| compound | space group | system | theory | remark | result |
|---|---|---|---|---|---|
| Cl dopant at the O site of amorphous In-Ga-O with cation ratio In:Ga = 3:1 | - | O site, first coordination shell in the undefected structure: 2 Ga (1.81, 1.99 Å) + 1 In (2.10 Å) | DD-PBE0 | a learned potential made the glass; not checked against measurements; one site in one model; the ion has left its site, so it's more like an interstitial near a neutral vacancy | transition level (+1/−1) below E_c -0.15 eV |
| amorphous oxide of In and Zn in the atomic ratio 1:2 | - | O atom (bonded to 1 In and 2 Zn; 3.59 Å from the defect) at an O vacancy (charge +2; the missing O was bonded to 2 In and 2 Zn; nearest metals In at 2.2 Å, Zn at 2.3 Å, Zn at 2.4 Å, In at 2.6 Å and Zn at 3.4 Å) | r²SCAN | not checked against measurements; a learned potential made the glass; includes a lasting rearrangement of the glass; without the cell's charged background, about 0.2 eV higher per unit of positive charge; with the core hole its sign may differ | initial-state O 1s binding energy relative to the average for oxygen in the defect-free film -0.18 eV; initial-state oxygen 1s core-electron binding energy minus that of the same atom without the defect 0.12 eV |
| polar orthorhombic ZrO2 (space group 29) with cation-site Y at 6.25% and compensating O vacancies on 1.56% of the O sublattice | - | Zr30Y2O63 SQS supercell, one configuration, matched to the polar phase's (111) plane at -1% biaxial strain, own lowest-energy orientation | GGA-PBEsol | not checked against measurements | theoretical bandgap energy (counting any defect levels) 3.3 eV |
| amorphous In-Ga-Zn oxide (In:Ga:Zn = 5:1:3) | - | O atom (bonded to 3 In; 2.93 Å from the defect) at interstitial H (charge -1; as a hydroxyl; nearest metals Zn at 2.6 Å, In at 2.6 Å, Zn at 3.0 Å, In at 3.0 Å and In at 3.2 Å) | HSE06 on r²SCAN geometries | such values missed their lab check; a learned potential made the glass; it may ionize in a larger cell; metals trap two of the electrons, and in HSE06 such forms are almost never as stable as charge +1; includes a lasting rearrangement of the glass | C_Q(¹⁷O) 4.28 MHz |
| amorphous Al2O3 with 7.2×10¹⁴ F atoms/cm² | - | reaction Al* + 3 F* + HNMe2(g) → Al vacancy + AlF2(NMe2)(g) + HF(g) at a top Al atom (originally bonded to 2 O and 2 F), cell area 1.11 nm² | ωB97M-V//r²SCAN+rVV10 | r2SCAN+rVV10 missed its lab check on which materials etch; one patch of a glass that a learned potential made; the surface is metastable, as it has a lower form | net reaction energy per atom removed 4.02 eV |
| AlEt3 adsorbed on TiN(111), with a full layer of O in the places of the next N, and H on one O in three | - | molecular adsorption, coverage 1.08 nm⁻² | r²SCAN+rVV10 | an idealized termination | shortest adsorbate–surface Al–O distance 1.91 angstrom; largest Δd(Al-C) on adsorption 0.051 angstrom |
| pristine Co(0001) | - | surface Co atom (bonded to 9 Co, and to C and W of the adsorbate; level with the adsorbate-free surface's top heavy atom; one of 2 alike) beside reacted W(CO)6 (split into C5O5W (on Co) and CO (on Co)), at a coverage of 1.19/nm² | RPBE ΔSCF on r²SCAN+rVV10 geometries | its lab check passed, but had no case like this; other products may be lower; about the mean of a spin-split line | Co 2p3/2 binding energy shift relative to the substrate peak 0.02 eV |
| the gas-phase reaction ScF3 + H2O → ScF2(OH) + HF | - | - | ωB97M-V//PBE0-D3(BJ) | not checked against measurements | reaction enthalpy change, ΔH_rxn (298 K) 50.4 kJ/mol; Δ_rG (298 K, 1 bar) 48 kJ/mol; Δ_rG (500 K, 1 bar) 45 kJ/mol; Δ_rG (700 K, 1 bar) 42 kJ/mol |
| gaseous PbH2 | - | - | ωB97M-V//PBE0-D3(BJ) | - | ground-state spin multiplicity, M = 2S + 1 1 |
| beta-Si3N4 | P63/m | As on N's site, in its lowest form at each charge | DD-r²SCAN | not checked against measurements | lowest diagonal component of the elastic dipole tensor in its principal axes, for charge state +2 and a Fermi level at the valence band edge (positive if it swells the crystal) 1.7 eV; middle principal elastic dipole moment at charge +2, Fermi level at VBM (sign convention: positive expands the crystal) 35.4 eV; maximum principal elastic dipole, charge +2, E_F − E_VBM = 0 (positive for expansion) 35.4 eV |
| Sc-doped tetragonal (P42/nmc) HfO2 with Sc on 12.5% of cation sites and compensating vacancies on 3.12% of O sites | - | stress-free, Hf28Sc4O62 SQS supercell, one configuration | HSE | not checked against measurements; the tetragonal cell is distorted, and is tetragonal only on average | average high-frequency dielectric constant ε_∞ 4.37 |
| ZnO | P6_3mc, hexagonal | (0001) intrinsic stacking fault with ...ABABCBCB... stacking | r²SCAN | not checked against measurements | fault energy per unit area 34.1 mJ/m²; unrelaxed fault energy 34.4 mJ/m² |